Simulation summary

Q: What does HSE06 give for Co3NiCu10 (space group C2) (remark: doubtful: it includes the strain energy of another functional's geometry)?
A: The ΔE<sub>mix</sub> vs. Immm Co<sub>2</sub>Cu<sub>5</sub> and Immm Ni<sub>2</sub>Cu<sub>5</sub> is -18.02 meV per atom.